Simulation summary

1. SrPrCuSe<sub>3</sub> in Pnma: r2SCAN+rVV10 (remark: 4f moments left out) total magnetic moment per atom 0.00 μB per atom
2. Zr<sub>5</sub>Ge<sub>2</sub>Te<sub>2</sub> in Cmce: r2SCAN+rVV10 total magnetic moment per atom 0.00 μB per atom
3. Zn2Ti3O8 in P63mc: hybrid DFT (HSE06) calculated band gap 4.04 eV
4. TiMnGa<sub>2</sub> in P4/mmm: DFT (r2SCAN) total magnetic moment per atom 0.76 μB per atom
5. Bi<sub>2</sub>AsTe(10-14) surface in R-3m: r2SCAN+rVV10 surface energy σ 0.40 J m⁻²
6. Li3Nb4VO12 in P1: DFT (r2SCAN) calculated band gap 0.00 eV
7. Dy1 Na1 O8 W2 in I-4: hybrid DFT (HSE06) (remark: 4f levels left out) calculated band gap 5.48 eV
8. RuSb3O7 in C2: r2SCAN+rVV10 enthalpy of formation -1.26 eV/atom
9. CoCu<sub>3</sub>Al<sub>4</sub> in Im-3m: DFT (r2SCAN) bulk modulus B<sub>0</sub> 153 GPa
10. Y<sub>11</sub>Mg<sub>9</sub>Cu<sub>4</sub> in Cmmm: DFT (r2SCAN) enthalpy of formation -0.16 eV/atom
11. cubic SrTiO<sub>3</sub>: hybrid DFT (HSE06) ε<sub>∞</sub> 5.07, frequency of the lowest Γ-point optical mode -107 cm^-1, ω<sub>max</sub>(Γ) with LO–TO splitting 782 cm^-1; vs expt.: electronic permittivity = 5.2 (perovskite)
12. CdZnSeS in I212121: DFT (r2SCAN) enthalpy of formation -0.84 eV/atom